Simulation summary

* Ru$_{3}$TaTi$_{2}$ (P4/mmm), neutral $\mathrm{Ru_{Ti}}$ defect, relative to the pure elements, supercell of 24 atoms: LDA formation energy E$_{f}$ 2.68 eV
* HfTi$_{2}$CN$_{2}$ (P$\bar{3}$m1), neutral $\mathrm{V_{Hf}}$ defect, relative to the pure elements, supercell of 24 atoms: LDA formation energy E$_{f}$ 4.12 eV
* TiMgSnTe$_{4}$, neutral $\mathrm{Sn_{Mg}}$ defect in a sheet, relative to the pure elements, supercell of 28 atoms: WC (remark: doubtful: it includes the strain energy of another functional's geometry) formation energy E$_{f}$ 0.57 eV
* anticotunnite Cs$_{2}$Se, neutral $\mathrm{V_{Cs}}$ defect (3-fold site), Cs-rich limit, 24-atom supercell: MACE-MPA-0+D3(BJ) (machine-learned potential) formation energy E$_{f}$ 1.13 eV
* GaAuO$_{2}$ (P6$_{3}$/mmc), neutral $\mathrm{V_{Au}}$ defect, relative to the pure elements, supercell of 32 atoms: PW91 (remark: doubtful: it includes the strain energy of another functional's geometry) formation energy E$_{f}$ 0.33 eV
* WNbSe$_{2}$S$_{2}$ (P3m1), neutral $\mathrm{V_{Se}}$ defect (next to 3 W), relative to the pure elements, supercell of 24 atoms: PBE (remark: doubtful: it includes the strain energy of another functional's geometry) formation energy E$_{f}$ 2.86 eV
* Pb5HfTi4O15 (Cm), neutral Ti-on-Pb antisite (site 2 of 5), 25-atom cell, from the pure elements: PET-OMat-S (machine-learned potential) (remark: doubtful: it relaxed to a cell whose proportions differ from the given one's by over 8%) formation energy E$_{f}$ -1.42 eV
* SnZn$_{2}$GeO$_{6}$ (R3), neutral $\mathrm{Zn_{Ge}}$ defect, relative to the pure elements, supercell of 40 atoms: PBE formation energy E$_{f}$ 3.94 eV
* In$_{4}$PAs$_{2}$Sb (R3m), neutral $\mathrm{V_{As}}$ defect (site 2 of 2), relative to the pure elements, supercell of 32 atoms: rSCAN (remark: doubtful: it includes the strain energy of another functional's geometry) formation energy E$_{f}$ 2.83 eV
* WMo (Imma), neutral W-on-Mo antisite, 36-atom cell, W-rich: PBE formation energy E$_{f}$ 0.01 eV
* TaRu3 (Pm-3m), neutral Ru vacancy, 32-atom cell, Ta-rich: rSCAN (remark: doubtful: it includes the strain energy of another functional's geometry) formation energy E$_{f}$ 2.22 eV
* Al4Te2SeS (P3m1), neutral Se-on-S antisite, 32-atom cell, from the pure elements: MACE-MPA-0 (machine-learned potential) (remark: doubtful: it includes the strain energy of another functional's geometry) formation energy E$_{f}$ 0.20 eV
* PtZrSi$_{2}$ (Pmc2$_{1}$), neutral $\mathrm{Pt_{Zr}}$ defect, relative to the pure elements, supercell of 32 atoms: PET-MAD-S 1.6 (machine-learned potential) formation energy E$_{f}$ 0.13 eV
* Cu$_{2}$CsI$_{3}$ (Cmcm), neutral $\mathrm{Cs_{i}}$ defect, relative to the pure elements, supercell of 24 atoms: r2SCAN (remark: doubtful: it includes the strain energy of another functional's geometry) formation energy E$_{f}$ 0.25 eV
* In$_{2}$PAs (R3m), neutral $\mathrm{V_{As}}$ defect (site 1 of 2), relative to the pure elements, supercell of 32 atoms: PBE+D3(BJ) (remark: doubtful: it includes the strain energy of another functional's geometry) formation energy E$_{f}$ 2.46 eV
* Sn$_{4}$RuMg (I4/mcm), neutral $\mathrm{V_{Mg}}$ defect, relative to the pure elements, supercell of 24 atoms: MACE-MPA-0 (machine-learned potential) formation energy E$_{f}$ 0.62 eV
* cubic perovskite SrSiO$_{3}$, neutral $\mathrm{V_{Si}}$ defect, relative to the pure elements, supercell of 40 atoms: PBEsol formation energy E$_{f}$ 11.04 eV
* In (R$\bar{3}$m), neutral $\mathrm{In_{i}}$ defect, relative to the pure elements, supercell of 27 atoms: vdW-DF-cx (remark: doubtful: it includes the strain energy of another functional's geometry) formation energy E$_{f}$ 0.68 eV
* layered hexagonal AlN, neutral $\mathrm{V_{N}}$ defect, N-rich limit, 32-atom supercell: PW91 (remark: doubtful: it includes the strain energy of another functional's geometry) formation energy E$_{f}$ 5.76 eV
* TaWS$_{2}$Se$_{2}$ (P$\bar{6}$m2), neutral $\mathrm{S_{W}}$ defect, relative to the pure elements, supercell of 24 atoms: PBE+D3(BJ) formation energy E$_{f}$ 4.82 eV
* D023 ZrAl3 (I4/mmm), neutral Al vacancy (site 1 of 3), 40-atom cell, Al-rich: rev-vdW-DF2 (remark: doubtful: it includes the strain energy of another functional's geometry) formation energy E$_{f}$ 1.90 eV
* In$_{4}$PAs$_{3}$ (I$\bar{4}$2m), neutral $\mathrm{As_{P}}$ defect, relative to the pure elements, supercell of 32 atoms: LDA (remark: doubtful: it includes the strain energy of another functional's geometry) formation energy E$_{f}$ -0.16 eV
* Sb$_{4}$Se$_{3}$Te$_{3}$ (P$\bar{1}$), neutral $\mathrm{Sb_{i}}$ defect, relative to the pure elements, supercell of 30 atoms: PBEsol+D3(BJ) (remark: doubtful: it includes the strain energy of another functional's geometry) formation energy E$_{f}$ 1.57 eV
* Mo2CB (R-3m), neutral B interstitial, 28-atom cell, from the pure elements: r2SCAN (remark: doubtful: it includes the strain energy of another functional's geometry) formation energy E$_{f}$ 1.00 eV